1. amorphous multicomponent oxide with In, Ga and Zn cations in a mole ratio of 1:3:6, O atom (bonded to 2 Ga and 1 Zn; 2.63 Å from the defect) at an O vacancy (charge 0; the missing O was bonded to 2 Ga and 1 Zn; nearest metals Ga at 1.5 Å, Ga at 1.6 Å, Zn at 2.4 Å, Ga at 3.3 Å and Zn at 3.5 Å): r2SCAN (remark: not checked against measurements; a learned potential made the glass; with the core hole its sign may differ) initial-state ΔBE(O 1s) vs. the O mean in the defect-free film 0.56 eV, initial-state contribution to the O 1s binding energy shift, referenced to the same atom with no defect present 0.18 eV
2. amorphous Ga-Zn-O with Ga:Zn = 1:2, O atom (bonded to 2 Ga and 2 Zn; 3.90 Å from the defect) at an O vacancy holding two H (charge +2; as one H on metal and a hydroxyl; the missing O was bonded to 2 Ga and 1 Zn; nearest metals Ga at 1.9 Å, Ga at 1.9 Å, Ga at 2.9 Å, Zn at 3.0 Å and Zn at 3.3 Å): r2SCAN (remark: not checked against measurements; a learned potential made the glass; without the cell's charged background, about 0.2 eV higher per unit of positive charge; with the core hole its sign may differ) initial-state ΔBE(O 1s) vs. the O mean in the defect-free film 0.51 eV, initial-state contribution to the O 1s binding energy shift, referenced to the same atom with no defect present 0.12 eV
3. amorphous multicomponent oxide with In, Ga and Zn cations in a mole ratio of 2:1:3, O atom (bonded to 1 In, 1 Ga and 1 Zn; 3.51 Å from the defect) at interstitial H (charge -1; as a hydroxyl; nearest metals Zn at 2.5 Å, In at 2.7 Å, Zn at 2.7 Å, Zn at 2.8 Å and In at 3.1 Å): r2SCAN (remark: not checked against measurements; a learned potential made the glass; metals trap two of the electrons, and in HSE06 such forms are almost never as stable as charge +1; includes a lasting rearrangement of the glass; without the cell's charged background, about 0.2 eV higher per unit of positive charge; with the core hole its sign may differ) initial-state ΔBE(O 1s) vs. the O mean in the defect-free film -0.08 eV, initial-state contribution to the O 1s binding energy shift, referenced to the same atom with no defect present -0.30 eV
4. amorphous In-Zn-O with In:Zn = 5:1, O atom (bonded to 3 In; 2.98 Å from the defect) at an O vacancy (charge +2; the missing O was bonded to 3 In and 1 Zn; nearest metals Zn at 2.1 Å, In at 2.4 Å, In at 2.5 Å, In at 2.6 Å and In at 3.1 Å): r2SCAN (remark: not checked against measurements; a learned potential made the glass; without the cell's charged background, about 0.2 eV higher per unit of positive charge; with the core hole its sign may differ) initial-state ΔBE(O 1s) vs. the O mean in the defect-free film -0.21 eV, initial-state contribution to the O 1s binding energy shift, referenced to the same atom with no defect present 0.32 eV
5. amorphous Ga-Zn oxide (Ga:Zn = 1:1), O atom (bonded to 1 Ga and 3 Zn; 3.00 Å from the defect) at an O vacancy holding one H (charge -1; as H on metal; the missing O was bonded to 2 Ga and 1 Zn; nearest metals Zn at 1.7 Å, Ga at 1.7 Å, Ga at 2.1 Å, Zn at 3.4 Å and Ga at 3.5 Å): r2SCAN (remark: not checked against measurements; a learned potential made the glass; metals trap two of the electrons; without the cell's charged background, about 0.2 eV higher per unit of positive charge; with the core hole its sign may differ) initial-state ΔBE(O 1s) vs. the O mean in the defect-free film 0.15 eV, initial-state contribution to the O 1s binding energy shift, referenced to the same atom with no defect present -0.19 eV
6. amorphous In-Ga-O with In:Ga = 2:1, O atom (bonded to 2 In and 1 Ga; 2.98 Å from the defect) at interstitial H (charge +1; as a hydroxyl; nearest metals In at 2.6 Å, In at 2.6 Å, In at 2.8 Å, Ga at 2.8 Å and Ga at 3.0 Å): r2SCAN (remark: not checked against measurements; a learned potential made the glass; without the cell's charged background, about 0.2 eV higher per unit of positive charge; with the core hole its sign may differ) initial-state ΔBE(O 1s) vs. the O mean in the defect-free film 0.34 eV, initial-state contribution to the O 1s binding energy shift, referenced to the same atom with no defect present 0.12 eV
7. amorphous In-Ga-Zn oxide (In:Ga:Zn = 3:1:2), O atom (bonded to 3 In and 1 Zn; 3.16 Å from the defect) at an O vacancy with one H 3.6 Å away (charge -1; as H on metal; the missing O was bonded to 3 In and 1 Ga; the metals nearest to the vacant site are Zn at 1.5 Å, Ga at 1.6 Å, In at 2.5 Å, Zn at 2.8 Å and Zn at 3.5 Å): r2SCAN (remark: not checked against measurements; a learned potential made the glass; it may ionize in a larger cell; metals trap two of the electrons, and in HSE06 such forms are almost never as stable as charge +1; without the cell's charged background, about 0.2 eV higher per unit of positive charge; with the core hole its sign may differ) initial-state ΔBE(O 1s) vs. the O mean in the defect-free film -0.14 eV, initial-state contribution to the O 1s binding energy shift, referenced to the same atom with no defect present -0.13 eV
8. glassy Ga2O3, O atom (bonded to 3 Ga; 3.09 Å from the defect) at an O vacancy (charge 0; the missing O was bonded to 3 Ga; nearest metals Ga at 1.4 Å, Ga at 1.5 Å, Ga at 2.8 Å, Ga at 3.2 Å and Ga at 3.3 Å): r2SCAN (remark: not checked against measurements; a learned potential made the glass; with the core hole its sign may differ) initial-state ΔBE(O 1s) vs. the O mean in the defect-free film 0.26 eV, initial-state contribution to the O 1s binding energy shift, referenced to the same atom with no defect present 0.18 eV